Formula; System; Method; Remark; Result
amorphous In-Ga oxide (In:Ga = 1:2); Ga atom (bonded to 4 O at 1.84 to 1.87 Å), defect-free, quenched sample 7; LAK on r2SCAN geometries; "such values missed their lab check; a learned potential made the glass"; quadrupole coupling C_Q of ⁷¹Ga 12.7 MHz
bond-breaking step BH₃* → BH₂* + H* on bromine-precovered molybdenum (321), 7.2 Br nm⁻²; 1.11 nm² surface supercell; harmonic transition-state theory on optB88-vdW//rev-vdW-DF2; the same calculation in rev-vdW-DF2 missed its lab check on clean surfaces' barriers; "log10 of the forward rate constant in s⁻¹ (200 °C) 12.9; log10 of the forward rate constant in s⁻¹ (300 °C) 12.9; log10 of the forward rate constant in s⁻¹ (400 °C) 13.0; log10 of the backward rate constant in s⁻¹ (300 °C, per site at unit coverages) 8.2"
aqueous complex formation ([Ru(C₂H₇NO)(H₂O)₄]^2+ + C₂H₇NO = [Ru(C₂H₇NO)₂(H₂O)₂]^2+ + 2 H₂O); ligand, in any protonation state: ethanolamine; PBE0-D3(BJ)/SMD//B3LYP-D4 with no outer waters; "the same calculation in ωB97M-V/SMD missed its lab check; the method's mean absolute error on like measurements is 10.0 log units"; log10 of the binding constant at 25 °C 11.9
pristine anatase TiO₂(001); "etch step *Ti + *OH + HCl(g) → *Ti-Cl + H2O(g) (HCl turning OH into H2O; once the site has reacted with 1 HCl), surface unit cell of 1.28 nm²"; RPBE//r2SCAN+rVV10; "not checked against measurements; a higher saddle may lie on the way; a lower path may exist; a spin crossing wasn't calculated; the path doesn't form the gaseous product; the saddle covers only a later part of the step; the surface is metastable, as it has a lower form"; "activation barrier (from the adsorbed state) 0.08 eV; transition-state energy (relative to the separated reactants) 0.25 eV"